First-principles data

formula & symmetry & case & theory & energy in PBE above the mixture of its competing phases [meV per atom] \\
\hline
ScAlN2 & R-3m & compare: mixture & PBE against the same mixture & 172 \\
tetragonal Na$_{2}$ZnSnS$_{4}$ & - & compare: mixture & PBE against the same mixture & 8 \\
Au$_{3}$AsSe$_{3}$ & R3c & compare: mixture & PBE against the same mixture & 46 \\
Sc$_{3}$Pt$_{3}$AlSi$_{2}$ & P$\bar{6}$2m & compare: mixture & PBE against the same mixture & 14 \\
LiH$_{6}$AsO$_{6}$ & R3 & compare: mixture & PBE against the same mixture & 41 \\
SrUTi$_{2}$O$_{6}$ & Pmn2$_{1}$ & compare: mixture & PBE against the same mixture & 81 \\
Ba3CeNiO6 & R-3c & compare: mixture & PBE against the same mixture & 71 \\
Ti$_{2}$Ta$_{3}$Si$_{3}$ & P6$_{3}$/mcm & compare: mixture & PBE against the same mixture & 40 \\
CrOCl & Pmmn & compare: mixture & PBE against the same mixture & 24 \\
Th7Ni3As14 & Imm2 & compare: mixture & PBE against the same mixture & 22 \\
Nb$_{3}$CN$_{2}$ & P6$_{3}$/mcm & compare: mixture & PBE against the same mixture & 36 \\
Pt$_{2}$C$_{2}$O$_{2}$Cl$_{3}$ & Cm & compare: mixture & PBE against the same mixture & 93 \\
Li2AgF6 & P42/mnm & compare: mixture & PBE against the same mixture & -3 \\
Co$_{4}$ZnAl$_{3}$ & Im$\bar{3}$m & compare: mixture & PBE against the same mixture & 13 \\
Pt2GaI7 & I41 & compare: mixture & PBE against the same mixture & 51 \\
rock-salt NbC & Fm$\bar{3}$m & compare: mixture & PBE against the same mixture & 24 \\
BaBe(OH)$_{4}$ & I4cm & compare: mixture & PBE against the same mixture & 38 \\
K$_{2}$BaSiO$_{4}$ & I4/mcm & compare: mixture & PBE against the same mixture & 54 \\
Mo2GaC MAX phase & P63/mmc & compare: mixture & PBE against the same mixture & 6 \\
marcasite LiO2 & Pnnm & compare: mixture & PBE against the same mixture & 29 \\
SnP & P6$_{3}$/mmc & compare: mixture & PBE against the same mixture & 85 \\
Yb3Ga4Al5 & P4/mmm & compare: mixture & PBE against the same mixture & 14 \\
KOH·2H$_{2}$O & P4mm & compare: mixture & PBE against the same mixture & 5 \\
half-Heusler YNiBi & F$\bar{4}$3m & compare: mixture & PBE against the same mixture & -77 \\